Calculated properties

formula	space group	functional	remark	total magnetic moment per atom [μB/atom]
ZnGa<sub>2</sub>GeN<sub>4</sub>	I-42m	r²SCAN	-	0.00
Li2SiSe3	Cc	r²SCAN+rVV10	-	0.00
Na<sub>2</sub>In<sub>2</sub>GeSe<sub>6</sub>	Cc	r²SCAN+rVV10	-	0.00
Sc<sub>5</sub>O<sub>6</sub>	C2/m	r²SCAN	-	0.00
Li<sub>5</sub>NCl<sub>2</sub>	R-3m	rev-vdW-DF2	-	0.00
CeRh<sub>2</sub>Si	Cmcm	r²SCAN	the magnetic order is undecided	0.00
Pt<sub>2</sub>InTe<sub>3</sub>	P-3m1	r²SCAN	-	0.00
CuSn2As3	Cc	r²SCAN+rVV10	-	0.00
Y<sub>3</sub>U<sub>2</sub>O<sub>10</sub>	C2/m	r²SCAN	the magnetic order is undecided	0.07
rocksalt strontium oxide	Fm-3m	r²SCAN0	-	0.00
KGdCuO3	C2/m	r²SCAN+U	-	0.00
PrNiZn	P-62m	r²SCAN	4f moments left out	0.00